DFT results

We ran DFT-r2SCAN on Ag6ZnGa (P4/mmm) and found that its bulk modulus is 102 GPa.
We ran SevenNet-0 (machine-learned potential) on Nb6GaPb (Pm-3) and found that its bulk modulus is 171 GPa.
We ran SevenNet-0 (machine-learned potential) on Rb2SrF2I2 (I4/mmm) (fixed Rb2CaF2I2 cell) and found that its bulk modulus is 23 GPa.
When NbPd6Cu (Cmmm) (ordered, space group Cmmm) is calculated with PET-OMat-S (machine-learned potential), the bulk modulus is 167 GPa.
When ScAlSi2 (P-3m1) (fixed YAlSi2 cell) is calculated with DFT-r2SCAN, the bulk modulus is 57 GPa.
We ran SevenNet-l3i5 (machine-learned potential) on Ni2AgAl5 (P2) and found that its bulk modulus is 123 GPa.
When BeZrIrAl (F-43m) is calculated with WC, the bulk modulus is 174 GPa.
We ran DFT-r2SCAN on Y2CoIn8 (P4/mmm) and found that its bulk modulus is 68 GPa.
We ran DFT-PBEsol on AuCu7 (Fm-3m) and found that its bulk modulus is 168 GPa.
When Y2S2Se (R-3m) is calculated with rev-vdW-DF2, the bulk modulus is 33 GPa.
When C16H20Te2 (P-1) is calculated with rVV10, the bulk modulus is 13 GPa.
We ran DFT-r2SCAN on Ag2CdSnSe2Te2 (C2) and found that its bulk modulus is 45 GPa.
When Fe5Zn (P4/mmm) is calculated with PET-OMat-S (machine-learned potential), the bulk modulus is 112 GPa.
When Ti4FeAu3 (P4/mmm) is calculated with MACE-MPA-0 (machine-learned potential), the bulk modulus is 134 GPa.
We ran PET-OMat-S (machine-learned potential) on Pb2ZnSeTe2 (I4/mmm) and found that its bulk modulus is 23 GPa.
We ran DFT-PBEsol on MnPt5Sb (P4/mmm) and found that its bulk modulus is 206 GPa.